At the r²SCAN level, MgFe2 (space group Fd-3m) shows a DOS near EF (about ±0.4 eV) of 0.769 states/eV per atom, a DOS spin polarization near EF of -53.82 % and a highest spin moment of any atom of 2.746 Bohr magnetons.
According to rVV10, substitutional platinum on the iridium site (PtIr) in UIrSi3 (space group No. 107) (1-in-5 replacement) has a DOS near EF (about ±0.4 eV) of 1.004 states/eV per atom, a DOS spin polarization near EF of 61.95 %, a total magnetic moment per cell of 12.21 Bohr magnetons and a highest spin moment of any atom of 2.179 Bohr magnetons.
At the MS0 level, substitutional silver on the copper site (AgCu) in LaCu3O4 (space group No. 223) (1-in-12 replacement) shows a DOS near EF (about ±0.4 eV) of 0.369 states/eV per atom.
According to r²SCAN, the neutral titanium vacancy (VTi) (site 1 of 2) in Al4Ti3C6 (space group No. 166) (52-atom simulation cell) has a DOS near EF (about ±0.4 eV) of 0.234 states/eV per atom.
According to r²SCAN, substitutional silver on the molybdenum site (Ag(Mo)) in TiV2Mo (space group No. 216) (25% Ag-doped) has a DOS near EF (about ±0.4 eV) of 1.308 states/eV per atom.
At the HLE17 level, Ba2Pt5Au5 (space group Pmmm) shows a DOS near EF (about ±0.4 eV) of 0.305 states/eV per atom.
At the BEEF-vdW level, TaMoSi (space group No. 62) shows a DOS near EF (about ±0.4 eV) of 0.668 states/eV per atom.
At the r²SCAN level, substitutional aluminum on the gallium site (AlGa) in Ba2Mg2Ga (space group No. 2) (1-in-6 replacement) shows a DOS near EF (about ±0.4 eV) of 0.629 states/eV per atom.
According to GGA-PBEsol, substitutional cobalt on the iron site (CoFe) (site 2 of 2) in UFe8Al4 (space group No. 139) (12.5% Co-doped) (remark: doubtful) has a DOS near EF (about ±0.4 eV) of 1.081 states/eV per atom, a DOS spin polarization near EF of -19.47 % and a highest spin moment of any atom of 1.772 Bohr magnetons.
According to r2SCAN+rVV10, substitutional cadmium on the ruthenium site (CdRu) (site 2 of 2) in Ru2Si (space group No. 62) (1-in-16 replacement) has a DOS near EF (about ±0.4 eV) of 0.702 states/eV per atom.
At the r²SCAN level, Zr6N5O (space group No. 12) shows a DOS near EF (about ±0.4 eV) of 0.345 states/eV per atom.
At the r2SCAN+SOC level, substitutional barium on the calcium site (BaCa) in Sr2CaTaO6 (space group No. 14) (1-in-4 replacement) shows a DOS near EF (about ±0.4 eV) of 0.830 states/eV per atom.
According to HSE, substitutional antimony on the silicon site (SbSi) in Mn2AlSi (space group No. 123) (1-in-8 replacement) has a DOS near EF (about ±0.4 eV) of 0.410 states/eV per atom, a DOS spin polarization near EF of -48.01 %, a total magnetic moment per cell of 45.34 Bohr magnetons and a highest spin moment of any atom of 3.033 Bohr magnetons.
At the GGA-PBEsol level, WCo (space group P63/mmc) shows a DOS near EF (about ±0.4 eV) of 0.924 states/eV per atom.
At the r²SCAN level, the neutral niobium vacancy (VNb) in NbMoCo4 (space group No. 187) (36-atom simulation cell) shows a DOS near EF (about ±0.4 eV) of 1.027 states/eV per atom, a DOS spin polarization near EF of -31.56 %, a total magnetic moment per cell of 41.57 Bohr magnetons and a highest spin moment of any atom of 1.807 Bohr magnetons.
At the N12 level, substitutional cadmium on the copper site (CdCu) in AgCu2O4 (space group No. 15) (1-in-8 replacement) shows a DOS near EF (about ±0.4 eV) of 0.415 states/eV per atom.
According to HSE, Au substituting for Pd in La3Pd2Ni7 (space group C2/m) (1 in 6) has a DOS near EF (about ±0.4 eV) of 0.410 states/eV per atom.
At the GGA-PBEsol level, the neutral copper vacancy (VCu) in MnCu4ZnAl2 (space group No. 123) (32-atom simulation cell) shows a DOS near EF (about ±0.4 eV) of 0.395 states/eV per atom, a DOS spin polarization near EF of -18.49 %, a total magnetic moment per cell of 12.6 Bohr magnetons and a highest spin moment of any atom of 3.180 Bohr magnetons.
At the r²SCAN level, substitutional copper on the osmium site (CuOs) in PuOsB4 (space group No. 65) (1-in-4 replacement) (remark: not the ground state) shows a DOS near EF (about ±0.4 eV) of 0.402 states/eV per atom, a DOS spin polarization near EF of 62.61 %, a total magnetic moment per cell of 18.53 Bohr magnetons and a highest spin moment of any atom of 4.311 Bohr magnetons.
According to BEEF-vdW, a neutral Sn vacancy (site 1 of 3) in Ni2InSn (space group Pmm2) (24-atom cell) has a DOS near EF (about ±0.4 eV) of 0.552 states/eV per atom.
According to optB88-vdW, Ni6BSi2 (space group No. 157) has a DOS near EF (about ±0.4 eV) of 0.482 states/eV per atom.
According to r²SCAN, FeCoRh2As4 (space group No. 9) has a DOS near EF (about ±0.4 eV) of 0.437 states/eV per atom and a CoRhAs2–FeRhAs2 mixing energy (Pmn21 endmembers as reference) of -6.690 meV/atom.
At the r²SCAN level, substitutional iron on the vanadium site (Fe(V)) in CsV2S2O (space group No. 123) (1-in-8 replacement) shows a DOS near EF (about ±0.4 eV) of 0.305 states/eV per atom, a DOS spin polarization near EF of -27.41 %, a total magnetic moment per cell of 1.009 Bohr magnetons and a highest spin moment of any atom of 3.299 Bohr magnetons.
According to optB86b-vdW, WTiMo2Se8 (space group No. 25) has a DOS near EF (about ±0.4 eV) of 0.381 states/eV per atom.